| Formula | System | Functional | Remark | Result |
|---|---|---|---|---|
| bilayer of boron phosphide on MoSSe (Se-Mo-S from the bottom) in AbA Bc stacking | anion positions in capital letters, lowest plane first, strained to remove the lattice mismatch | rev-vdW-DF2 | not checked against measurements | VB edge position relative to E<sub>vac</sub> on the upper side -5.341 eV; conduction band minimum relative to the top vacuum level -4.510 eV |
| 5-layer stack of MoSe<sub>2</sub> in AbA BcB AbA BcB CaC stacking | atomic planes listed from the bottom, A/B/C for anions and a/b/c for cations | optB86b-vdW | not checked against measurements | VB edge position relative to E<sub>vac</sub> on the upper side -5.256 eV; conduction band minimum relative to the top vacuum level -4.322 eV |
| monolayer Pb<sub>2</sub>SeTe in the SnS structure, Pb and Se on top, Pb and Te at the bottom | polar input structure, geometry optimized | HSE06 on r2SCAN+rVV10 geometries | not checked against measurements | VBM vs. top-side vacuum level at fractional position 0.89 along Γ–X, counted from Γ -4.566 eV; conduction band minimum relative to the vacuum above (at 0.89 of the way from Γ to X) -3.042 eV |
| bilayer of GaSe-type Ga2SSe (Se-Ga-Ga-S from the bottom) on PtSe2 in AbC BaaB stacking | anion positions in capital letters, lowest plane first, strained to remove the lattice mismatch | r2SCAN+rVV10 | not checked against measurements | valence band maximum with respect to the top-side vacuum level, at 0.21 of the Γ→K distance -5.862 eV; fraction of the VBM state localized on layer 1 from the bottom 58 %; fraction of the VBM state localized on layer 2 from the bottom 42 %; vacuum-aligned CBM at fractional position 0.72 along Γ→K (top-side vacuum reference) -4.477 eV; wavefunction weight on layer 1 from the bottom at the conduction band edge E<sub>c</sub> 98 %; wavefunction weight on layer 2 from the bottom at the conduction band edge E<sub>c</sub> 2 % |
| homobilayer of antiparallel GaSe-type AlSe in the AbbA CbbC configuration | atomic planes listed from the bottom, A/B/C for anions and a/b/c for cations | rev-vdW-DF2 | not checked against measurements | VB edge position relative to E<sub>vac</sub> on the upper side -5.773 eV; conduction band minimum relative to the top vacuum level -4.076 eV |
| CuAlP<sub>2</sub>S<sub>6</sub> (monolayer, CuInP<sub>2</sub>S<sub>6</sub>-type) | polarization up, relaxed from polar initial positions | r2SCAN+rVV10 | not checked against measurements; another form is lower than the polar one | vacuum-aligned VBM at K (upper-side vacuum) -5.902 eV; CBM at Γ vs. vacuum (top surface) -3.252 eV |
| bilayer of PtSSe (S-Pt-Se from the bottom) in AbC AbC stacking | atomic planes listed from the bottom, A/B/C for anions and a/b/c for cations | rev-vdW-DF2 with spin-orbit coupling | not checked against measurements | valence band maximum with respect to the top-side vacuum level, at 0.21 of the Γ→K distance -4.901 eV; fraction of the VBM state localized on layer 1 from the bottom 52 %; fraction of the VBM state localized on layer 2 from the bottom 48 %; vacuum-aligned CBM at fractional position 0.97 along Γ→K (top-side vacuum reference) -4.462 eV; wavefunction weight on layer 1 from the bottom at the conduction band edge E<sub>c</sub> 18 %; wavefunction weight on layer 2 from the bottom at the conduction band edge E<sub>c</sub> 82 % |
| a parallel bilayer of CdI2-type ZnCl2 on HfS2 in AbC BcA stacking | sites lettered from the bottom, anions in capitals, strained to a common lattice | rev-vdW-DF2 with spin-orbit coupling | not checked against measurements | valence band edge E<sub>v</sub> at the zone centre relative to the vacuum above the top surface -6.334 eV; fraction of the VBM state localized on layer 1 from the bottom 100 %; fraction of the VBM state localized on layer 2 from the bottom 0.00 %; E<sub>CBM</sub> at M w.r.t. the vacuum above the top surface -5.327 eV; wavefunction weight on layer 1 from the bottom at the conduction band edge E<sub>c</sub> 100 %; wavefunction weight on layer 2 from the bottom at the conduction band edge E<sub>c</sub> 0.00 % |
| a CuInP2S6-type monolayer of AgGaP2Se6 | relaxed from a polar start | r2SCAN+rVV10 | not checked against measurements; it has no polar well | vacuum-aligned VBM at K (upper-side vacuum) -5.644 eV; CBM at Γ vs. vacuum (top surface) -4.359 eV |
| bilayer of MoSiGeN4 (N-Ge-N-Mo-N-Si-N from the bottom) on MoSiGeN4 (N-Si-N-Mo-N-Ge-N from the bottom) in AbBcBbA BaAcAaB stacking | atomic planes listed from the bottom, A/B/C for anions and a/b/c for cations | optB86b-vdW | not checked against measurements | VB edge position relative to E<sub>vac</sub> on the upper side -5.245 eV; conduction band minimum relative to the top vacuum level -4.015 eV |
| bilayer GaSe-type Ga<sub>2</sub>SeTe, AbbA BaaB stacking, top layer flipped relative to the bottom one so that Te faces Te, top layer Te-Ga-Ga-Se from the bottom | atomic planes listed from the bottom, A/B/C for anions and a/b/c for cations | HSE06 on r2SCAN+rVV10 geometries | not checked against measurements | valence band maximum with respect to the top-side vacuum level, at 0.19 of the Γ→K distance -5.847 eV; fraction of the VBM state localized on layer 1 from the bottom 50 %; fraction of the VBM state localized on layer 2 from the bottom 50 %; CBM at Γ vs. vacuum (top surface) -3.966 eV; wavefunction weight on layer 1 from the bottom at the conduction band edge E<sub>c</sub> 50 %; wavefunction weight on layer 2 from the bottom at the conduction band edge E<sub>c</sub> 50 % |
| a parallel bilayer of CdI2-type PbBr2 in AbC AbC stacking | sites lettered from the bottom, anions in capitals | optB86b-vdW | not checked against measurements | VB edge position relative to E<sub>vac</sub> on the upper side -7.018 eV; conduction band minimum relative to the top vacuum level -4.365 eV |
| ZrSSe (S/Zr/Se, bottom to top) atop monolayer HfSe<sub>2</sub>, AbC BaC stacking | anion positions in capital letters, lowest plane first, strained to remove the lattice mismatch | r2SCAN+rVV10 | not checked against measurements | valence band edge E<sub>v</sub> at the zone centre relative to the vacuum above the top surface -5.996 eV; fraction of the VBM state localized on layer 1 from the bottom 99 %; fraction of the VBM state localized on layer 2 from the bottom 1 %; E<sub>CBM</sub> at M w.r.t. the vacuum above the top surface -5.204 eV; wavefunction weight on layer 1 from the bottom at the conduction band edge E<sub>c</sub> 1 %; wavefunction weight on layer 2 from the bottom at the conduction band edge E<sub>c</sub> 99 % |
| a 6-layer stack of WSe2 in AbA CaC AbA BcB CaC AbA stacking | sites lettered from the bottom, anions in capitals | rev-vdW-DF2 | not checked against measurements | VB edge position relative to E<sub>vac</sub> on the upper side -5.168 eV; conduction band minimum relative to the top vacuum level -4.189 eV |
| vertical heterostructure of one GaSe monolayer on one polar α-In<sub>2</sub>Se<sub>3</sub>-type In<sub>2</sub>Te<sub>3</sub> monolayer | cells: 2×2 on √3×√3, twist: 30°, polar layer: strained to match, dipole toward GaSe, fourfold side at the interface | rev-vdW-DF2 | not checked against measurements | VB edge position relative to E<sub>vac</sub> on the upper side -4.841 eV; conduction band minimum relative to the top vacuum level -4.378 eV |
| 5-layer stack of InSe in AbbA CaaC BccB CaaC AbbA stacking | atomic planes listed from the bottom, A/B/C for anions and a/b/c for cations | LDA | not checked against measurements | VB edge position relative to E<sub>vac</sub> on the upper side -5.502 eV; conduction band minimum relative to the top vacuum level -4.902 eV |
| a 4-layer stack of GaSe in AbbA CaaC AbbA BaaB stacking | sites lettered from the bottom, anions in capitals | HSE06 on r2SCAN+rVV10 geometries | not checked against measurements | valence-band maximum (VBM) aligned to the vacuum above the slab (at a fraction 0.08 of the Γ→M line) -5.736 eV; fraction of the VBM state localized on layer 1 from the bottom 14 %; fraction of the VBM state localized on layer 2 from the bottom 36 %; fraction of the VBM state localized on layer 3 from the bottom 36 %; fraction of the VBM state localized on layer 4 from the bottom 13 %; CBM at Γ vs. vacuum (top surface) -3.607 eV |
| HfSSe (S/Hf/Se, bottom to top) atop monolayer HfSe<sub>2</sub>, AbC BaC stacking | anion positions in capital letters, lowest plane first, strained to remove the lattice mismatch | optB86b-vdW | not checked against measurements | VB edge position relative to E<sub>vac</sub> on the upper side -5.587 eV; conduction band minimum relative to the top vacuum level -5.212 eV |
| bilayer of α-In2Se3-type Ga2Te3 (fourfold side up) on α-In2Se3-type Ga2Te3 (fourfold side down) in AbBcA BcAaB stacking | atomic planes listed from the bottom, A/B/C for anions and a/b/c for cations | r2SCAN+rVV10 | not checked against measurements; a layer's own planes slip at some shifts, so it may keep its form only by symmetry | valence-band maximum (VBM) aligned to the vacuum above the slab (at a fraction 0.30 of the Γ→M line) -4.473 eV; fraction of the VBM state localized on layer 1 from the bottom 50 %; fraction of the VBM state localized on layer 2 from the bottom 50 %; E<sub>CBM</sub> − E<sub>vac</sub>(top) at 0.83 of the way from Γ to M -4.189 eV; wavefunction weight on layer 1 from the bottom at the conduction band edge E<sub>c</sub> 50 %; wavefunction weight on layer 2 from the bottom at the conduction band edge E<sub>c</sub> 50 % |
| SnSSe-on-HfSe<sub>2</sub> bilayer, AbC AbC stacked, with the SnSSe layer ordered Se-Sn-S upward | anion positions in capital letters, lowest plane first, strained to remove the lattice mismatch | r2SCAN+rVV10 | not checked against measurements | valence band edge E<sub>v</sub> at the zone centre relative to the vacuum above the top surface -6.204 eV; fraction of the VBM state localized on layer 1 from the bottom 99 %; fraction of the VBM state localized on layer 2 from the bottom 1 %; E<sub>CBM</sub> at M w.r.t. the vacuum above the top surface -5.451 eV; wavefunction weight on layer 1 from the bottom at the conduction band edge E<sub>c</sub> 39 %; wavefunction weight on layer 2 from the bottom at the conduction band edge E<sub>c</sub> 61 % |
| an antiparallel bilayer of MgCl2 on PtS2 in AbC BaC stacking | sites lettered from the bottom, anions in capitals, strained to a common lattice | optB86b-vdW | not checked against measurements | VB edge position relative to E<sub>vac</sub> on the upper side -6.352 eV; conduction band minimum relative to the top vacuum level -4.617 eV |
| antiparallel bilayer MgI<sub>2</sub> with AbC AcB stacking | atomic planes listed from the bottom, A/B/C for anions and a/b/c for cations | LDA | not checked against measurements | VB edge position relative to E<sub>vac</sub> on the upper side -6.432 eV; conduction band minimum relative to the top vacuum level -3.048 eV |
| ML WS<sub>2</sub> atop polar ML α-In<sub>2</sub>Se<sub>3</sub> | √7×√7 on 2×2 cells, rotated by 19°, the polar layer strained to fit, the polar layer's dipole away from WS2, which lies on its sixfold side | optB86b-vdW | not checked against measurements | VB edge position relative to E<sub>vac</sub> on the upper side -5.889 eV; conduction band minimum relative to the top vacuum level -5.620 eV |
| bilayer of H-MoSeTe (Te-Mo-Se from the bottom) on H-MoSeTe (Se-Mo-Te from the bottom) in AbA CbC stacking | atomic planes listed from the bottom, A/B/C for anions and a/b/c for cations | LDA | not checked against measurements | VB edge position relative to E<sub>vac</sub> on the upper side -5.764 eV; conduction band minimum relative to the top vacuum level -4.532 eV |
| a parallel bilayer of Sb2Te3 in AbCaB CaBcA stacking | sites lettered from the bottom, anions in capitals | optB86b-vdW | not checked against measurements | VB edge position relative to E<sub>vac</sub> on the upper side -4.852 eV; conduction band minimum relative to the top vacuum level -4.429 eV |
| two-layer SnSSe-on-GaSe stack in AbbA CbA order, S-Sn-Se from the bottom within SnSSe | anion positions in capital letters, lowest plane first, strained to remove the lattice mismatch | rev-vdW-DF2 with spin-orbit coupling | not checked against measurements | valence band maximum with respect to the top-side vacuum level, at 0.21 of the Γ→K distance -5.702 eV; fraction of the VBM state localized on layer 1 from the bottom 86 %; fraction of the VBM state localized on layer 2 from the bottom 14 %; E<sub>CBM</sub> at M w.r.t. the vacuum above the top surface -5.316 eV; wavefunction weight on layer 1 from the bottom at the conduction band edge E<sub>c</sub> 5 %; wavefunction weight on layer 2 from the bottom at the conduction band edge E<sub>c</sub> 95 % |
| bilayer of GaSe-type GaInS2 (S-Ga-In-S from the bottom) on GaSe in AbbA BaaB stacking | anion positions in capital letters, lowest plane first, strained to remove the lattice mismatch | rev-vdW-DF2 with spin-orbit coupling | not checked against measurements | valence band maximum with respect to the top-side vacuum level, at 0.14 of the Γ→K distance -6.174 eV; fraction of the VBM state localized on layer 1 from the bottom 70 %; fraction of the VBM state localized on layer 2 from the bottom 30 %; CBM at Γ vs. vacuum (top surface) -4.946 eV; wavefunction weight on layer 1 from the bottom at the conduction band edge E<sub>c</sub> 15 %; wavefunction weight on layer 2 from the bottom at the conduction band edge E<sub>c</sub> 85 % |
| 2D α-In<sub>2</sub>Se<sub>3</sub>-like AlInS<sub>2</sub>Se with the bottom-to-top atomic sequence S-Al-Se-In-S | relaxed from a polar starting structure with the fourfold-coordinated metal at the bottom and the sixfold-coordinated one on top | LDA | not checked against measurements; another form is lower than the polar one | VB edge position relative to E<sub>vac</sub> on the upper side -6.586 eV; conduction band minimum relative to the top vacuum level -5.532 eV |
| a bilayer of ZrSSe (S-Zr-Se from the bottom) on SnS2 in AbC AbC stacking | sites lettered from the bottom, anions in capitals, strained to a common lattice | optB86b-vdW | not checked against measurements | VB edge position relative to E<sub>vac</sub> on the upper side -5.928 eV; conduction band minimum relative to the top vacuum level -5.498 eV |
| 2D α-In<sub>2</sub>Se<sub>3</sub>-like GaInSeTe<sub>2</sub> with the bottom-to-top atomic sequence Te-Ga-Se-In-Te | relaxed from a polar starting structure with the fourfold-coordinated metal at the bottom and the sixfold-coordinated one on top | PBEsol with spin-orbit coupling | not checked against measurements | valence band edge E<sub>v</sub> at the zone centre relative to the vacuum above the top surface -5.025 eV; CBM at Γ vs. vacuum (top surface) -4.870 eV |
| a bilayer of GaSe-type GaInS2 (S-In-Ga-S from the bottom) on GaSe-type GaInS2 (S-Ga-In-S from the bottom) in AbbA CbbC stacking | sites lettered from the bottom, anions in capitals | rev-vdW-DF2 | not checked against measurements | VB edge position relative to E<sub>vac</sub> on the upper side -6.072 eV; conduction band minimum relative to the top vacuum level -4.678 eV |
| PtSSe (Se-Pt-S from the top) on SnS<sub>2</sub> in the AbC BcA stacking | anion positions in capital letters, lowest plane first, strained to remove the lattice mismatch | optB86b-vdW | not checked against measurements | VB edge position relative to E<sub>vac</sub> on the upper side -5.546 eV; conduction band minimum relative to the top vacuum level -4.699 eV |